Sb2S2Te (R-3m) by r²SCAN+D3(BJ) => computed band gap 0.89 eV
ZnN6 (P21/c), -1% biaxial strain in the (001) plane by rVV10 => computed band gap 3.30 eV
α-gallium(III) nitride, +2% biaxial strain in the (10-10) plane, other dimensions held by AM05 => computed band gap 1.60 eV [expt.: unstrained GaN (P63mc): band gap = 3.39 eV (bulk)]
GaAlN2 (Pmmn), -3% biaxial strain in the (100) plane by evGW0@PBEsol => computed band gap 3.76 eV
VCrB2 (Amm2), at 2.5 GPa by LDA => computed band gap 0.00 eV
Ga2Se3 (digallium triselenide) (I41md), +2.4% biaxial strain in the (001) plane by DD-RSH-CAM => computed band gap 3.26 eV [expt.: unstrained Ga2Se3 (β, Cc): band gap = 2.04 eV (77 K, indirect, electroabsorption)]
K3InCl6 (R-3) by r2SCAN => computed band gap 4.48 eV
TaW3 (Immm), -2% biaxial strain in the (001) plane by HISS => computed band gap 0.00 eV